Q: What does PBEsol ΔSCF on r2SCAN+rVV10 geometries give for an N atom (in C5H15N2Si; bonded to 2 C and Si) of the adsorbed product of the step O-H* + SiMe2(NMe2)2 → O-SiMe(NMe2)2* + CH4 on OH-terminated amorphous SiO<sub>2</sub> (4.1 OH nm⁻²) (adsorption density 0.69 nm⁻²) (remark: its lab check passed, but had no case like this; one small patch, and a learned potential made the glass; the surface is metastable, as it has a lower form; the product may have lower forms)?
A: The core-level N 1s binding energy (from the vacuum level of the adsorbate-free surface, calibrated to one measured line) is 404.03 eV.

Q: What does optB88-vdW//rev-vdW-DF2 give for the reaction Mo(cyclo[C(CHCH3)CHCHCHCHCH])(PhEt)* → Mo(PhEt)* + cyclo[C(CHCH3)CHCHCHCHCH]* on Mo(321) (PhEt: ethylbenzene) (remark: this method puts whole depositions too far uphill; close to its periodic image, so may depend on the cell's size)?
A: The reaction energy (each species adsorbed separately) is -0.60 eV.

Task: estimate the LC-ωPBE-D3(BJ)/SMD//B3LYP-D4 result for Si–Si bond rupture in aqueous medium with HCl as the etching species (silicon represented by the cluster Si(SiH<sub>3</sub>)F<sub>2</sub>–SiH<sub>3</sub>) (3 more waters included explicitly, 1 mol dm⁻³ etchant with its components already associated, proceeds associatively) (remark: this method missed its lab check).
Answer: Gibbs energy barrier at 25 °C (largest rise from the reactants or any minimum reached first) 125.2 kJ/mol and log10 of the Eyring rate per bond in s⁻¹ (25 °C, 1 mol/L of preassociated etchant) -9.1

Task: estimate the PBE0-D3(BJ) result for gaseous Ir(Me-amd)(chd) (Me-amd: N,N'-dimethylacetamidinato, chd: 1,3-cyclohexadiene).
Answer: dipole moment 2.39 D, HOMO energy -5.16 eV, computed HOMO-LUMO gap 4.41 eV, zero-point energy 673.4 kJ/mol, standard entropy at 298 K 510 J/(mol K) and harmonic wavenumber of the strongest infrared band 2993 cm-1

Task: estimate the r2SCAN result for monoclinic (P21/c) ZrO2 with Al on 6.25% of the cation sites, Ce on 3.12% of the cation sites and compensating vacancies on 1.56% of the O sites (stress-free, one quasi-random Zr29Al2CeO63 cell) (remark: not checked against measurements).
Answer: shortest edge of the pseudocubic cell 5.151 Å, middle edge of the pseudocubic cell 5.201 Å and longest edge of the pseudocubic cell 5.314 Å

Q: What does ωB97X-D3(BJ) give for gaseous HI (name: hydrogen iodide)?
A: The Hirshfeld charge on the I atom is -0.07 e and the Hirshfeld charge on the H atom is 0.07 e.

Q: What does rev-vdW-DF2//r2SCAN+rVV10 give for the reaction Al(CH3)3(g) + NH2* → NH(Al(CH3)2)* + CH4(g) (exchange with a surface group; the two bonds swap partners) at a surface Al atom on otherwise hydrogen-covered AlN(0001) surface (75% H coverage of the top-layer atoms, H bonded to a neighbouring Al, lateral cell area 1.00 nm²) (remark: not checked against measurements; the surface rearranged as it relaxed)?
A: The reaction energy (from the separated reactants to the separated products) is -1.59 eV.

Q: What does optB88-vdW//rev-vdW-DF2 give for the decomposition CH<sub>3</sub>OH* → CH<sub>3</sub>O* + H* over Ni-terminated δ-Ni<sub>2</sub>Si(100), indexed with b < a < c (remark: the same calculation in rev-vdW-DF2 missed its lab check)?
A: The activation barrier from the adsorbed reactant is 0.90 eV and the energy of the transition state relative to the gas-phase reactant is 0.04 eV.

Task: estimate the RPBE result for O2 adsorbed on bare Pd(111) (coverage 0.95 per nm², intact).
Answer: shortest bond from adsorbate O to surface Pd 2.04 Å

Q: What does transition-state theory on PBEsol with r2SCAN+rVV10's prefactor give for a single Cu adatom on Cu(100) with 25% of the surface-layer atoms replaced by Sb (remark: not checked against measurements; the adatom is metastable, as it's lower once it enters or rearranges the surface; the added element's arrangement is assumed; the prefactor is assumed, and may be tenfold off)?
A: The rate per path of exchange with a surface atom (25 °C) is 8.2e+07 s⁻¹, the rate per path of exchange with a surface atom (100 °C) is 7.1e+08 s⁻¹, the rate per path of exchange with a surface atom (250 °C) is 8.3e+09 s⁻¹ and the rate per path of exchange with a surface atom (400 °C) is 3.2e+10 s⁻¹.

Task: estimate the LAK on r2SCAN geometries result for a Ga atom (neighbours O at 1.83, 1.83, 1.84 and 1.88 Å; nearest metal Zn at 2.95 Å; 4.49 Å from the defect) at an O vacancy (charge +1; the missing O was bonded to 2 Ga and 1 Zn; nearest metals Zn at 1.5 Å, Ga at 1.8 Å, Ga at 3.0 Å, Ga at 3.1 Å and Ga at 3.3 Å) in amorphous Ga-Zn-O with Ga:Zn = 1:1 (remark: not checked against measurements; a learned potential made the glass; the isotropic part lacks core polarization; this form is never the stable one in HSE06).
Answer: isotropic ⁶⁹Ga hyperfine coupling 51.9 MHz, principal ⁶⁹Ga hyperfine value (smallest in size) 47.7 MHz, principal ⁶⁹Ga hyperfine value (middle in size) 48.6 MHz and principal ⁶⁹Ga hyperfine value (largest in size) 59.3 MHz

Task: estimate the PBEsol (partly with r2SCAN force constants) + T-matrix and Boltzmann transport result for a gallium substitutional on tin (Ga<sub>Sn</sub>) in rutile tin(IV) oxide (defect charge -1, conc. 1E20 cm-3, w/o free-carrier scattering, directional avg.) (remark: the same calculation in r2SCAN missed its lab check on dopants that give free carriers; the defect's scattering is probably a little low).
Answer: lattice thermal conductivity at 300 K (with only the defect's force-constant change) 34.3 W/(m K)

Task: estimate the scalar-relativistic Hartree-Fock result for a pair of neutral In and Tl atoms in vacuum (lowest electronic state found, classical scattering, repulsive part of the potential, vs. center-of-mass energy) (remark: not checked against measurements).
Answer: momentum-transfer cross section (at 100 eV) 5.93 Å², momentum-transfer cross section (at 300 eV) 3.92 Å², momentum-transfer cross section (at 1000 eV) 2.24 Å² and momentum-transfer cross section (at 3000 eV) 1.26 Å²

Task: estimate the rev-vdW-DF2 result for cyclo[CH<sub>2</sub>CH<sub>2</sub>CH<sub>2</sub>CH<sub>2</sub>CH<sub>2</sub>CH]* -> cyclo[CH<sub>2</sub>CH<sub>2</sub>CH<sub>2</sub>CH<sub>2</sub>CHCH]* + H* on Al-terminated Al<sub>3</sub>Ti(110) (remark: not checked against measurements).
Answer: reaction energy (each species adsorbed separately) 0.39 eV

Task: estimate the transition-state theory on r2SCAN+rVV10 result for the reaction N-H* + HfCl4 → N-HfCl3* + HCl at a full inhibitor layer of butanal (bound by butanal → C4H8O*; 0.9 per nm²) on amorphous Si<sub>3</sub>N<sub>4</sub> film surface with NH<sub>2</sub> and NH site densities of 4.3 and 4.3 nm⁻², respectively (A = 1.16 nm², P = 10 Pa) (remark: not checked against measurements; its edge-sharing tetrahedra may be unusually reactive; one patch of a glass that a learned potential made; the slab has a lower form; with estimated vibrations).
Answer: Arrhenius activation energy of desorption of the gaseous product (250 °C) 0.38 eV, log10 of the prefactor of desorption of the gaseous product in s⁻¹ (250 °C) 15.8 and log10 of the rate constant of desorption of the gaseous product in s⁻¹ (250 °C) 12.1

Task: estimate the LAK on r2SCAN geometries result for a Ga atom (bonded to 4 O; to 5 O without the defect; 2.01 Å from the defect) at an O vacancy (charge 0; the missing O was bonded to 1 In, 1 Ga and 1 Zn; nearest metals In at 1.9 Å, Zn at 2.0 Å, Ga at 2.0 Å, Zn at 3.2 Å and Zn at 3.3 Å) in amorphous indium gallium zinc oxide with an atomic ratio of In:Ga:Zn = 1:1:4 (remark: such values missed their lab check; a learned potential made the glass; it may ionize in a larger cell).
Answer: quadrupole coupling C_Q of ⁷¹Ga -12.1 MHz

Q: What does ωB97M-V//ωB97X-D3(BJ) give for the dissociation of gaseous CHF=CH into CHFC and H (parent molecule: 2-fluorovinyl radical) (remark: not checked against measurements)?
A: The bond dissociation energy at 0 K is 3.95 eV.

Task: estimate the HSE06 on r2SCAN geometries result for an O vacancy holding one H (charge 0; as H on metal; the missing O was bonded to 2 In, 1 Ga and 1 Zn; nearest metals Zn at 2.0 Å, Ga at 2.2 Å, In at 2.6 Å, In at 2.9 Å and Ga at 3.2 Å) in low-density amorphous structure of InGaZnO<sub>4</sub> at 4.75 grams per cubic centimetre (remark: not checked against measurements; a learned potential made the glass; this form is never the stable one in HSE06).
Answer: standard deviation of the whole ESR pattern from In, Ga and H hyperfine splittings 744.3 mT, standard deviation of the whole ESR pattern from In, Ga and H hyperfine splittings (without the nucleus that adds most) 32.2 mT and participation ratio of the spin (as a share of a cell of about 170 atoms) 0.019

Q: What does PBEsol ΔSCF on r2SCAN+rVV10 geometries give for a Cl atom (bonded to H, and to Hf of the surface; donating an H bond to O) of intact adsorbed HCl on monoclinic HfO<sub>2</sub>(-111) hydroxylated to 2.3 bridged and 2.3 terminal OH groups/nm² (adsorption density 0.76 nm⁻²) (remark: its lab check passed, but had no case like this; at best metastable, as a reacted form is lower)?
A: The core-level Cl 2p3/2 binding energy (from the vacuum level of the adsorbate-free surface, calibrated to one measured line) is 205.45 eV.

Q: What does r2SCAN give for c-Si (Fd-3m) at a substitutional C doping level of 9.2×10²⁰ cm⁻³ (atomic fraction 1.85%) (periodic dopants in the neutral charge state, lattice vectors of the r2SCAN-relaxed undoped host)?
A: The mean linear lattice strain if the cell were freed is -0.707 % and the linear lattice strain per dopant density is -7.70 Å³.

Task: estimate the PBEsol ΔSCF on r2SCAN+rVV10 geometries result for a C atom (in C2H6ClSi; bonded to 3 H and Si; one of 2 alike) of reacted SiMe2Cl2 (split into C2H6ClSi (on O) and Cl (with no bond to the surface)) on amorphous Al2O3 with 7.2 OH per nm² (coverage 0.90 per nm²) (remark: not checked against measurements; one small patch, and a learned potential made the glass; the surface is metastable, as it has a lower form; other products may be lower).
Answer: core-level C 1s binding-energy shift (relative to C bonded to 3 H and Si in gaseous SiMe2Cl2) -1.43 eV

Task: estimate the rev-vdW-DF2 result for the elementary step AlH<sub>3</sub>* + CuCl* → AlH<sub>3</sub>Cl* + Cu* on Al-terminated θ-CuAl<sub>2</sub>(001) (remark: the saddle is only one stage's, and another may be higher; DFT didn't follow the whole path).
Answer: Cu-Cl distance in the transition state (breaking bond) 2.33 Å, Al-Cl distance in the transition state (forming bond) 2.88 Å, magnitude of the transition state's imaginary frequency (rigid slab) 203 cm-1, net Bader charge on the adsorbate in the transition state -1.62 e and zero-point correction to the forward barrier -0.02 eV

Task: estimate the PBEsol result for the band of the bend of SiH bonded to three C (6 modes per cell) at the reacting site before the step SiH4(g) → SiH3* + H* (at two bonded surface atoms (bare Si and bare C)) on otherwise H-saturated 4H-SiC(11-20) surface (simulation cell of 1.1 nm²) (remark: less sure, as it couples to atoms that were held).
Answer: harmonic wavenumber (intensity-weighted mean) 753 cm-1

Task: estimate the transition-state theory on RPBE//r2SCAN+rVV10 result for the etch step (*Ge)2(*GeH)GeF + H2O(g) → (*Ge)(*GeH)GeF(OH) + *GeH (H2O breaking the Ge-Ge back bond) on hydrogen-passivated Ge(100)-2×1 surface with one hydrogen atom on each dimer atom (in-plane cell area of 1.28 nm²) (remark: r2SCAN+rVV10 missed its lab check on barriers).
Answer: log10 of the rate of crossing the barrier in s⁻¹ (from the gas at 1 Torr, per free site, 25 °C) -24.2, log10 of the rate of crossing the barrier in s⁻¹ (from the gas at 1 Torr, per free site, 250 °C) -12.9 and log10 of the rate of crossing the barrier in s⁻¹ (from the gas at 1 Torr, per free site, 600 °C) -6.7